First-principles data

Ti₅Cr (Cmmm, orthorhombic) was studied in r²SCAN, where its EFG Vzz (Cr) equals 1.97 ×10²¹ V/m², its electric field gradient asymmetry η at the chromium nucleus equals 0.40, its absolute value of the nuclear quadrupole coupling constant of chromium equals 7.15 MHz and its frequency of the uppermost Cr NQR line equals 3.67 MHz. C₂₄H₂₆N₂O₂Si₂ (P1̄, triclinic) was studied in r²SCAN+rVV10, where its EFG Vzz (N) equals -8.04 ×10²¹ V/m², its electric field gradient asymmetry η at the nitrogen nucleus equals 0.05, its absolute value of the nuclear quadrupole coupling constant of nitrogen equals 3.97 MHz, its frequency of the uppermost N NQR line equals 3.02 MHz, its EFG Vzz (Si) equals 4.43 ×10²¹ V/m² and its electric field gradient asymmetry η at the silicon nucleus equals 0.06. SrPd₃AgIn (P6̄m2, hexagonal) was studied in r²SCAN, where its EFG Vzz (Sr) equals 2.28 ×10²¹ V/m², its electric field gradient asymmetry η at the strontium nucleus equals 0.00, its absolute value of the nuclear quadrupole coupling constant of strontium equals 16.8 MHz, its frequency of the uppermost Sr NQR line equals 2.81 MHz, its EFG Vzz (Pd) equals -8.43 ×10²¹ V/m² and its electric field gradient asymmetry η at the palladium nucleus equals 0.09. Zn₃ScGaO₆ (R3m, rhombohedral) was studied in r²SCAN, where its EFG Vzz (Sc) equals 4.11 ×10²¹ V/m², its electric field gradient asymmetry η at the scandium nucleus equals 0.00, its absolute value of the nuclear quadrupole coupling constant of scandium equals 21.9 MHz, its frequency of the uppermost Sc NQR line equals 4.69 MHz, its EFG Vzz (Ga) equals -3.44 ×10²¹ V/m² and its electric field gradient asymmetry η at the gallium nucleus equals 0.00. Within r²SCAN, Na₃Ca₂NbO₆ (Fddd, orthorhombic) is found to have an EFG Vzz (Ca) of 2.85 ×10²¹ V/m², an electric field gradient asymmetry η at the calcium nucleus of 0.18, an absolute value of the nuclear quadrupole coupling constant of calcium of 2.81 MHz, a frequency of the uppermost Ca NQR line of 0.601 MHz, an EFG Vzz (Nb) of -1.55 ×10²¹ V/m² and an electric field gradient asymmetry η at the niobium nucleus of 0.57. Ni(SCN)2 (C2/m) was studied in r²SCAN+rVV10, where its EFG Vzz (Ni) equals -6.51 ×10²¹ V/m², its electric field gradient asymmetry η at the nickel nucleus equals 0.05, its absolute value of the nuclear quadrupole coupling constant of nickel equals 25.5 MHz, its frequency of the uppermost Ni NQR line equals 12.7 MHz, its EFG Vzz (C) equals -2.98 ×10²¹ V/m² and its electric field gradient asymmetry η at the carbon nucleus equals 0.03. Within r²SCAN+rVV10, BaYbPBr (R3m) is found to have an EFG Vzz (Br) of -2.16 ×10²¹ V/m², an electric field gradient asymmetry η at the bromine nucleus of 0.00, an absolute value of the nuclear quadrupole coupling constant of bromine of 16.1 MHz and a frequency of the uppermost Br NQR line of 8.07 MHz. Within r²SCAN, TlLu₂CuS₄ (Cmcm, orthorhombic) is found to have an EFG Vzz (Tl) of 6.95 ×10²¹ V/m², an electric field gradient asymmetry η at the thallium nucleus of 0.37, an EFG Vzz (Lu) of 2.42 ×10²¹ V/m², an electric field gradient asymmetry η at the lutetium nucleus of 0.60, an absolute value of the nuclear quadrupole coupling constant of lutetium of 204 MHz and a frequency of the uppermost Lu NQR line of 42.1 MHz. Within r²SCAN, FrTaF₆ (R3̄, rhombohedral) is found to have an EFG Vzz (F) of 3.85 ×10²¹ V/m² and an electric field gradient asymmetry η at the fluorine nucleus of 0.20. Within r²SCAN+U, Ca₂MnSbO₆ (P2₁/m, monoclinic) is found to have an EFG Vzz (Mn) of -2.18 ×10²¹ V/m², an electric field gradient asymmetry η at the manganese nucleus of 0.09, an absolute value of the nuclear quadrupole coupling constant of manganese of 17.4 MHz, a frequency of the uppermost Mn NQR line of 5.20 MHz, an EFG Vzz (Sb) of -12.0 ×10²¹ V/m² and an electric field gradient asymmetry η at the antimony nucleus of 0.82. LiCeCl₅ (C2/c, monoclinic) was studied in r²SCAN+rVV10, where its EFG Vzz (Li) equals -0.039 ×10²¹ V/m², its electric field gradient asymmetry η at the lithium nucleus equals 0.43, its absolute value of the nuclear quadrupole coupling constant of lithium equals 0.037 MHz, its frequency of the uppermost Li NQR line equals 0.019 MHz, its EFG Vzz (Ce) equals 12.0 ×10²¹ V/m² and its electric field gradient asymmetry η at the cerium nucleus equals 0.32. La₆Rh₂O (P2₁/c, monoclinic) was studied in r²SCAN, where its EFG Vzz (Rh) equals 13.0 ×10²¹ V/m², its electric field gradient asymmetry η at the rhodium nucleus equals 0.21, its EFG Vzz (O) equals -1.13 ×10²¹ V/m², its electric field gradient asymmetry η at the oxygen nucleus equals 0.72, its absolute value of the nuclear quadrupole coupling constant of oxygen equals 0.701 MHz and its frequency of the uppermost O NQR line equals 0.194 MHz.